First-principles data

WC gives Y₂PtAl (space group Amm2, No. 38) a density of states within about 0.4 eV of the Fermi level of 0.946 states/eV per atom.
DFT (r2SCAN) gives Cr3Si-type V₃Ni a density of states within about 0.4 eV of the Fermi level of 1.279 states/eV per atom.
SOGGA gives Ti₂Co₃Ir₃ (space group R-3m, No. 166) ((1,1) superlattice) a density of states within about 0.4 eV of the Fermi level of 1.108 states/eV per atom.
r²SCAN+SOC gives HfTiNb4 (space group Amm2) (1 + 1 superlattice) a density of states within about 0.4 eV of the Fermi level of 1.375 states/eV per atom.